{"formula": "amorphous-phase Ga2O3", "case": "Ga atom (neighbours O at 1.87, 1.87 and 1.87 Å; H at 1.64 Å; nearest metal Ga at 3.09 Å; 1.64 Å from the defect) at an O vacancy holding one H (charge 0; as H on metal; the missing O was bonded to 3 Ga; nearest metals Ga at 1.8 Å, Ga at 2.2 Å, Ga at 2.2 Å, Ga at 3.0 Å and Ga at 3.2 Å)", "xc": "HSE06 on r2SCAN geometries", "remark": "a learned potential made the glass; this form is never the stable one in HSE06", "Ns↑ − Ns↓ in the atom's PAW sphere [electrons]": 0.063, "p component of the local spin magnetization in the PAW sphere [electrons]": 0.051, "d spin density integrated over the atom's PAW sphere [electrons]": 0.005}
{"formula": "amorphous In-Ga oxide (In:Ga = 1:1)", "case": "Ga atom (neighbours O at 1.87, 1.88, 1.97 and 2.16 Å; nearest metal Ga at 2.64 Å; 1.68 Å from the defect) with the most spin in its sphere at an O vacancy (charge +1; the missing O was bonded to 1 In and 2 Ga; nearest metals Ga at 1.7 Å, Ga at 2.0 Å, In at 2.3 Å, In at 3.5 Å and In at 3.5 Å)", "xc": "LAK on r2SCAN geometries", "remark": "a learned potential made the glass; this form is never the stable one in HSE06", "Ns↑ − Ns↓ in the atom's PAW sphere [electrons]": 0.076, "p component of the local spin magnetization in the PAW sphere [electrons]": 0.075, "d spin density integrated over the atom's PAW sphere [electrons]": 0.009}